Crystal	Space group	System	Method	Remark	Result
cubic diamond (carbon)	-	lithium on a lattice site, total magnetic moment 2 μB for q = -1 and 1 μB for q = -2	DFT-r2SCAN	the carrier changes its orbital on the way; from an extrapolated curve; such barriers missed their lab check, and real ones can be far lower	classical barrier to electron trapping by the defect in charge state -1, from configuration-coordinate curves 1.95 eV
Cl-covered monoclinic HfO2(-111), 9.2 Cl atoms/nm²	-	reaction Hf(CNCH3)* + 4 Cl* → Hf vacancy + HfCl4(CNCH3)(g) at a top Hf atom (originally bonded to 4 O and 3 Cl), lateral cell area of 1.31 nm²	ωB97M-V//r2SCAN+rVV10	not checked against measurements; includes the strain of a crowded layer; may include a rearrangement of the surface	E_des(etch product) 2.38 eV
reaction Rh(acac)(cod)* → Rh(acac)* + cod* on Rh(211) precovered with 7.3 CO per nm²	-	1.78 nm² cell, acac: acetylacetonate, cod: 1,5-cyclooctadiene	RPBE//rev-vdW-DF2	the clean surface was searched harder than the layer; DFT didn't follow the whole path; it binds differently on the clean surface	E_TS(covered) − E_TS(clean), both relative to the gas phase 5.53 eV
fluorinated α-Al2O3(0001) with 10.2×10¹⁴ F/cm²	-	reaction Al(NMe3)* + NMe3(g) → Al(NMe3)2* at a top Al atom (originally bonded to 3 F and 3 O), after surface restructuring, in a cell of 1.37 nm²	ωB97M-V//r2SCAN+rVV10	not checked against measurements; a state may be metastable; the surface has many rebuilt forms, and lower ones may exist	reaction energy of the ligand uptake step -0.40 eV
bixbyite indium oxide	Ia-3, #206	substitutional selenium impurity at the oxygen site, charge +1, spin 1/2, about C1 symmetry, nucleus: In with 5 O at 2.09 to 2.24 Å and 1 Se at 2.90 Å, 2.9 Å from the atom with the most spin	PBEsol on HSE06 geometries	this charge is never the stable one	atomic spin population (Voronoi partitioning) 0.033 electrons
rhombohedral barium titanate	R3m, #160	substitutional sulfur impurity at the oxygen site	DFT-HSE06	a further charge may be stable	maximum stable charge state 4 e; lowest value of q among the stable charge states 0.00 e
4H-SiC(000-1), with one H on each top C atom	-	etch step (*Si)3CH + CH3(g) → (*Si)3C• + CH4(g) (CH3• taking H), 0.98 nm² cell	HSE06-D3(BJ)//r2SCAN+rVV10 with a ωB97M-V cluster correction	not checked against measurements; on the hexagonally stacked one of this polytype's two terraces	reactant adsorption energy (negative if bound) -0.13 eV; ΔE_rxn with reactants and products at infinite separation -0.26 eV; adsorbed product complex energy with respect to the isolated reactants -0.41 eV; energy required to desorb the volatile reaction product 0.15 eV
reaction RuO(cymene)* → Ru(cymene)* + O* on Ru(10-11)	-	cymene: p-cymene	harmonic transition-state theory on rev-vdW-DF2	this method missed its lab check on barriers; an adsorbate's ring lies on the surface, and has nearly left its metal	log10(k_1/s⁻¹), forward step, T = 200 °C 9.2; log10(k_1/s⁻¹), forward step, T = 300 °C 9.9; log10(k_1/s⁻¹), forward step, T = 400 °C 10.4
excess oxygen atom in a-Ru50Zr50	-	one cell, ground-state site, nearby Zr at 2.09, 2.14, 2.16 and 2.17 Å	DFT-r2SCAN	a most stable site has a host atom moved to another place, and a lower one may have been missed; a learned potential made the glass	net Bader charge of the oxygen atom -1.43 e; approx. partial volume V_O 4.4 Å3; maximum host-atom displacement d_max (found for ruthenium) 3.55 Å
an extra Ir atom in amorphous GeS2	-	mean over cells' lowest sites	HSE06 on r2SCAN geometries	not checked against measurements; a learned potential made the glass; the guest binds to a flaw of the glass in some cells	ε(+1/0) − E_v 0.76 eV; acceptor ionization energy (0/-1) 0.96 eV
Re (rhenium)	P63/mmc, #194	isolated [10-10] nanowire with a diameter of 0.56 nm, made, 8 atoms in one repeat length	DFT-r2SCAN	-	N_broken/N_bulk for bonds no longer than 3.29 Å in the ideal cut 46 %; proportion of under-coordinated atoms in the unrelaxed, as-cut geometry 100 %
interstitial oxygen in amorphous indium zinc oxide (In:Zn = 1:3)	-	at a site where it relaxes in charge state 0 to a peroxide ion, with O–Zn bonds of 1.98, 2.04 and 2.42 Å on one O and 1.98 and 2.04 Å on the other	DFT-r2SCAN	a learned potential made the glass; not checked against measurements, and a related check on crystals missed; a single hole may be bound too weakly; one site in one model; includes a lasting rearrangement of the glass	U_eff -0.45 eV
hydroxylated hexagonal La2O3(0001), with 10.0 OH per nm²	-	band of the O-H stretch of OH bonded to three La (3 modes per cell) at the reacting site after the step O-H* + MoO2Cl2 → O-MoO2Cl* + HCl, 1.2 nm² cell	rev-vdW-DF2	such values missed their lab check in r2SCAN+rVV10; one of several forms of this termination; the product may have lower forms	intensity-weighted ⟨ν̃_harm⟩ 3659 cm⁻¹
amorphous silicon nitride with excess silicon and 13 at.% incorporated H (SiN:H, simulated as Si52N56H16)	-	one Ar atom, at the minimum-energy site of one simulation cell, centre 2.39 Å from the closest atom of the guest-free glass, closest contact Ar···H = 2.58 Å	rev-vdW-DF2 on r2SCAN+rVV10 geometries	not checked against measurements; the glass is a bond-switching model	insertion energy (from the gas phase, negative when bound) -0.06 eV
CoSi (cobalt monosilicide)	P213, #198	V_Co–N complex, N coordinated by 3 Si and 1 Co, vacancy formation energy included, N referenced to N2 gas and removed Co to elemental Co	r2SCAN+rVV10 on rescaled r2SCAN geometries	not checked against measurements	dissolution energy neglecting zero-point vibrations 3.36 eV; energy of solution corrected for zero-point vibrations using r2SCAN frequencies 3.39 eV
α-quartz SiO2	P3221	Ge on Si's site next to interstitial O, in its lowest form at each charge	DFT-HSE06	not checked against measurements	ΔE_f (q = -2, E_F = E_VBM) at a hydrostatic volume change ΔV/V_0 = -1.5% 113 meV; ΔE_f (q = -2, E_F = E_VBM) at a hydrostatic volume change ΔV/V_0 = +1.5% -114 meV; E_form(ε_biax = -2%) − E_form(ε_biax = 0), (001) plane, q = -2, E_F = E_V 403 meV; E_form(ε_biax = +2%) − E_form(ε_biax = 0), (001) plane, q = -2, E_F = E_V -418 meV; change in defect formation energy at -1% strain under uniaxial stress along [100] for charge state -2, most favorable orientation, Fermi level at the VBM 83 meV; change in defect formation energy at +1% strain under uniaxial stress along [100] for charge state -2, most favorable orientation, Fermi level at the VBM -132 meV
initially bare Ir(100), after adsorbing 3.4 S per nm²	-	reaction H2S(g) → S(surface) + H2(g), 1.18 nm² cell	RPBE//r2SCAN+rVV10	r2SCAN+rVV10 missed its lab check	mean energy change of the reaction on going from zero to this coverage -2.26 eV
amorphous indium gallium zinc oxide with an atomic ratio of In:Ga:Zn = 3:2:1	-	metal atom (of those within 4 Å) whose 1s level changes most at interstitial H (charge +1)	DFT-r2SCAN	such values missed their lab check; a learned potential made the glass; some sites include a lasting rearrangement of the glass	absolute ⁷¹Ga C_Q (highest of 16 sites where that metal is Ga) 28.8 MHz; 1σ dispersion of the absolute quadrupole coupling constant C_Q of gallium-71 over 16 sites occupied by gallium 5.2 MHz; ⁷¹Ga mean absolute C_Q over 12 sites bonded to 4 O 19.7 MHz; ⁷¹Ga mean absolute C_Q over 4 sites bonded to 5 O 17.9 MHz
the aqueous cleavage of the B-O bond of BF2-OSi(OH)3 (a cluster model of borosilicate glass) by HF with HCl	-	3 further explicit waters, etchant at 1 mol/L, its parts already together, an alternative to the lowest path found, associative path	r2SCAN-D4/SMD//B3LYP-D4	this method missed its lab check; rough, as a constrained structure stands in for a saddle	overall free-energy barrier ΔG‡ (25 °C, largest climb from the reactants or any earlier minimum) 74.2 kJ mol⁻¹
one Rh adatom at the A step of Zn(0001), the step with a square microfacet	-	-	DFT-PBEsol	the same calculation in r2SCAN+rVV10 missed its lab check on metal adatoms; a lower site may have been missed; the adatom is metastable, as it's lower once it enters or rearranges the surface; the adatom is partly embedded, or the surface buckles under it	atomic adsorption energy at the ascending step edge, relative to the free atom (negative if bound) -5.864 eV
CuAl2	I4/mcm	randomly placed Zn atoms on Al sites, 11.9 per 100 lattice sites, or 18% of the Al sites, atoms at rest, averaged over directions	LDA + Kubo-Greenwood on PBEsol geometries	-	residual resistivity ρ_0 6.0 μΩ·cm; residual resistivity per unit defect concentration 0.50 μΩ cm per % of sites
[Pb(HPO4)(H2O)4] species in an aqueous medium	-	roughly square pyramidal, singlet, ligand bound by 1 phosphoryl O, protonated at phosphoryl O; ligand, in any protonation state: phosphate	ωB97M-V/SMD//B3LYP-D4 with no outer waters	-	WBI(Pb–O), ligand phosphoryl group 0.42; lowest Pb–OH2 Wiberg bond index 0.15; highest WBI among the Pb–H2O bonds 0.23
α-AlF3(01-12) at its fivefold site	-	reaction Al(CF3COO)2* + F* → Al vacancy + AlF(CF3COO)2(g) at a top Al atom (originally bonded to 5 F), 1.92 nm² cell	HSE06-D3(BJ)//r2SCAN+rVV10	not checked against measurements; a state may be metastable	E_des(etch product) 5.64 eV
BP (F-43m) with a substitutional beryllium concentration of 1.3×10²¹ cm⁻³ (3.12% of the boron sublattice)	-	neutral dopants in a periodic supercell, undoped r2SCAN lattice parameters, without SOC	LAK on r2SCAN geometries	not checked against measurements	number of valence-band holes per acceptor 1